With harmonic transition-state theory on r²SCAN+rVV10//rev-vdW-DF2, we obtain for the reaction AlCpI2* → AlI2* + (Cp)* on Al-terminated γ-TiAl(110) (remark: the same calculation in rev-vdW-DF2 missed its lab check on barriers; no saddle was found on the path; the slab's lower magnetic state isn't used) a lg(k_fwd/s⁻¹) at 200 °C of 4.4, a lg(k_fwd/s⁻¹) at 300 °C of 6.1, a lg(k_fwd/s⁻¹) at 400 °C of 7.4, a log10 of the reverse rate constant in s⁻¹ at 300 °C, per site at unit coverages of 3.5 and a common logarithm of the reaction probability per molecule striking the surface from the gas at 300 °C of 0.0.